HSE gives a slab cut parallel to the (110) plane of Mg2Sc2MnS6 (about 10 Å thick, orientation given in the ordered crystal's axes, with selenium in place of the outermost sulfur) an E_vac − E_VBM of 6.0 eV.